Calculated properties

Calculations on substitutional phosphorus on the hafnium site in baddeleyite-type hafnium(IV) oxide (q = -1, with off-site relaxation of the phosphorus atom) with DFT-HSE06 yield an on-site force constant of P (softest direction) of 24.1 eV/Å², an on-site force constant of P (intermediate direction) of 29.7 eV/Å² and an on-site force constant of P (stiffest direction) of 32.9 eV/Å².
With DFT-PBEsol, we obtain for substitutional phosphorus on the nitrogen site in wurtzite aluminium nitride (P6_3mc, #186) (charge state +1, 1 unpaired electron) (remark: sensitive to a small gap between the defect's levels) an on-site force constant of P (softest direction) of 12.4 eV/Å², an on-site force constant of P (intermediate direction) of 16.2 eV/Å² and an on-site force constant of P (stiffest direction) of 17.0 eV/Å².
Calculations on substitutional phosphorus on the oxygen site in sapphire (aluminum(III) oxide) (+5 charge state, P relaxes to an interstitial-like position next to the vacated site) with DFT-PBEsol yield an on-site force constant of P (softest direction) of 5.5 eV/Å², an on-site force constant of P (intermediate direction) of 35.8 eV/Å² and an on-site force constant of P (stiffest direction) of 47.2 eV/Å².
Calculations on P on N's site in wurtzite GaN (P63mc) (neutral) with DFT-r2SCAN yield an on-site force constant of P (softest direction) of 21.8 eV/Å², an on-site force constant of P (intermediate direction) of 21.8 eV/Å² and an on-site force constant of P (stiffest direction) of 22.2 eV/Å².
Calculations on substitutional phosphorus on the germanium site in zinc-blende Ge0.5Si0.5 (ordered cell, defect charge +1) with DFT-PBEsol yield an on-site force constant of P (in any direction) of 11.3 eV/Å².
Calculations on substitutional phosphorus on the silicon site in beta-trisilicon tetranitride (P6_3/m, #176) (-1 charge state, P relaxes to an interstitial-like position next to the vacated site) with DFT-PBEsol (remark: its small supercell probably lowers the symmetry) yield an on-site force constant of P (softest direction) of 18.1 eV/Å², an on-site force constant of P (intermediate direction) of 21.5 eV/Å² and an on-site force constant of P (stiffest direction) of 29.8 eV/Å².
With DFT-HSE06, we obtain for substitutional phosphorus on the oxygen site in periclase (magnesium monoxide) (in the q = -1 charge state) an on-site force constant of P (in any direction) of 24.4 eV/Å².
Calculations on substitutional phosphorus on the antimony site in zinc-blende gallium(III) antimonide (F-43m, #216) (neutral charge state) with DFT-PBEsol (remark: the host's gap nearly or wholly closes in this functional) yield an on-site force constant of P (in any direction) of 9.4 eV/Å².
Calculations on zinc-blende aluminum monophosphide (F-43m, #216) with DFT-r2SCAN yield an on-site force constant of P (in any direction) of 12.5 eV/Å².
With DFT-r2SCAN, we obtain for 3C-gallium monophosphide an on-site force constant of P (in any direction) of 13.1 eV/Å².
Calculations on phosphorus in an interstitial position in zinc-blende gallium monoarsenide (in the q = +1 charge state) with DFT-HSE06 (remark: from a small supercell, whose images affect the defect strongly) yield an on-site force constant of P (softest direction) of 7.5 eV/Å², an on-site force constant of P (intermediate direction) of 13.7 eV/Å² and an on-site force constant of P (stiffest direction) of 15.0 eV/Å².
Calculations on substitutional phosphorus on the oxygen site in α-gallium sesquioxide (in the q = -1 charge state) with DFT-PBEsol yield an on-site force constant of P (softest direction) of 12.6 eV/Å², an on-site force constant of P (intermediate direction) of 24.6 eV/Å² and an on-site force constant of P (stiffest direction) of 31.5 eV/Å².
With DFT-PBEsol, we obtain for phosphorus in an interstitial position in 4H-carborundum (P6_3mc, #186) (4H phase, in the +1 charge state) (remark: from a small supercell, whose images affect the defect strongly) an on-site force constant of P (softest direction) of 16.4 eV/Å², an on-site force constant of P (intermediate direction) of 26.8 eV/Å² and an on-site force constant of P (stiffest direction) of 39.5 eV/Å².
With DFT-PBEsol, we obtain for substitutional phosphorus on the oxygen site in wurtzite beryllium monoxide (P6_3mc, #186) (charge state q = 0, spin S = 1/2) (remark: its small supercell probably lowers the symmetry; from a small supercell, whose images affect the defect strongly; rough, as an atom is too loosely held to be harmonic) an on-site force constant of P (softest direction) of 13.5 eV/Å², an on-site force constant of P (intermediate direction) of 24.0 eV/Å² and an on-site force constant of P (stiffest direction) of 25.5 eV/Å².
With DFT-r2SCAN, we obtain for substitutional phosphorus on the indium site in zinc-blende indium monoarsenide (in the q = +2 charge state) (remark: the host's gap nearly or wholly closes in this functional) an on-site force constant of P (in any direction) of 9.6 eV/Å².
Calculations on a substitutional phosphorus impurity in germanium-I (in the q = +1 charge state) with DFT-PBEsol (remark: the host's gap nearly or wholly closes in this functional) yield an on-site force constant of P (in any direction) of 10.1 eV/Å².